Computed values

Ru2Co2Ni in P2/m (-1% biaxial strain in the (001) plane) was studied in r2SCAN meta-GGA, where its density of states within about 0.2 eV of the Fermi level equals 1.033 states/eV per atom, its spin polarisation near the Fermi level equals -27.94 %, its largest spin moment on one atom equals 2.063 μB, its energy relative to the unstrained cell equals 4.191 meV/atom and its mean in-plane stress, positive in tension equals -5.600 GPa.